First-principles data

Within r²SCAN+rVV10, the reaction H2O(g) + H* → OH* + H2(g) (exchange with a surface group; the molecule's H atom bonds to the surface group's H atom, and the rest of the molecule stays on the surface) at a surface In atom on otherwise adsorbate-free InN(11-20) surface (cell cross-section 1.40 nm² parallel to the surface) (remark: not checked against measurements; a higher saddle may lie on the way; the barrier may be largely the molecule's release from another site; the saddle covers only part of the step) is found to have an activation energy from the adsorbed state of 1.43 eV, a relative energy of the transition state (zero = separated reactants) of -0.11 eV, an energy barrier of the reverse surface reaction, from adsorbed products of 0.05 eV and an overall reaction barrier, maximum energy rise from any state to a subsequent state, including product desorption of 1.52 eV. Within DFT-HSE06, Si on Hf's site next to Ti on Hf's site in HfO2 (space group Pca21) (charge +1, spin 1/2, about C1 symmetry, nucleus: O with 1 Si at 1.83 Å and 2 Hf at 2.47 to 2.58 Å, with the most spin) (remark: a lower, rearranged state exists; the electron may be partly the host's own) is found to have a ¹⁷O Fermi contact term of -51.6 MHz, an anisotropic ¹⁷O hyperfine coupling constant b (A∥ = a + 2b) of -115 MHz, a ¹⁷O NQCC of -11.5 MHz, an asymmetry of the EFG tensor of 0.68, a spin-up minus spin-down electron count in the atom's Voronoi cell of 0.748 electrons and a spin-up minus spin-down s occupation in the atom's PAW sphere of 0.012 electrons. The bismuth–vacancy pair (E center) in Si (charge 0, spin 1/2, about Cs symmetry, nucleus: Si with 3 Si at 2.34 to 2.36 Å, with the most spin, mean of 2 alike) was studied in r²SCAN on HSE06 geometries (remark: the ground state is unsure; may be spin-contaminated), where its spin-up minus spin-down electron count in the atom's Voronoi cell equals 0.442 electrons. Randomly distributed Ir_Mo substitutional defects in cubic Mo (space group Im-3m, No. 229) (concentration of 3.0 per 100 host sites, no thermal vibrations, isotropic average) was studied in r²SCAN + Kubo-Greenwood on PBEsol geometries, where its residual resistivity ρ<sub>0</sub> equals 12.4 micro-ohm cm and its residual resistivity per unit defect concentration equals 4.1 μΩ cm per % of sites. An O atom (bonded to 1 Ga and 2 Zn; 2.92 Å from the defect) at interstitial H (charge +1; as a hydroxyl; nearest metals Zn at 2.4 Å, Ga at 2.5 Å, Zn at 2.6 Å, Ga at 2.6 Å and Zn at 2.8 Å) in amorphous Ga-Zn oxide (Ga:Zn = 1:5) was studied in DFT-r2SCAN (remark: not checked against measurements; a learned potential made the glass; without the cell's charged background, about 0.2 eV higher per unit of positive charge; with the core hole its sign may differ), where its initial-state O 1s core-level binding energy shift relative to the O average in the defect-free film equals -0.52 eV and its initial-state O 1s core-level binding energy shift relative to the same atom in the defect-free structure equals 0.01 eV. Within DFT-r2SCAN, O solute at the fcc Rh Σ5 (001) twist grain boundary (one solute per 0.72 nm² of boundary area) (remark: only its sign was checked against measurements) is found to have a change in ideal work of separation per segregant atom, Rice-Wang thermodynamic model, segregant at its most favourable site on either fracture surface (negative if embrittling) of -1.90 eV and a segregation-induced change in ideal work of fracture per unit area, solute at its most stable site on either fracture surface of -0.42 J m⁻². A zinc dopant on an aluminum site neighboring a germanium dopant on an aluminum site in AlN (charge +1, spin 1/2, about C1 symmetry, nucleus: N with 3 Al at 1.84 to 1.89 Å and 1 Zn at 1.96 Å, 3.29 Å from the atom with the most spin) was studied in DFT-HSE06, where its principal component of A(¹⁴N) with the smallest absolute value equals -1.13 MHz, its ¹⁴N HFC principal value A<sub>ii</sub> (second largest in magnitude) equals -1.18 MHz, its largest-magnitude principal value of the ¹⁴N hyperfine tensor equals 8.68 MHz and its core-polarization contribution to the ¹⁴N isotropic hyperfine coupling constant equals -3.18 MHz. A copper dopant on a boron site in zincblende BN (charge 0, spin 1, about C2v symmetry, nucleus: N with 3 B at 1.49 to 1.53 Å and 1 Cu at 1.79 Å, 1.79 Å from the atom with the most spin, mean of 2 alike) was studied in r²SCAN on HSE06 geometries (remark: in a test radical the isotropic part was over 25% off the all-electron value), where its isotropic ¹⁴N hfcc equals 4.10 MHz and its ¹⁴N anisotropic hyperfine constant b (A∥ = a + 2b) equals 3.49 MHz.